{"compound": "C2/m NbSb2(20-1) on I-42d SiO2(100)", "method": "r2SCAN+rVV10 with HSE06 band edges", "remark": "this method failed a lab check: a barrier's change between two metals on one substrate", "electron barrier [eV]": 3.50, "hole barrier [eV]": 4.33}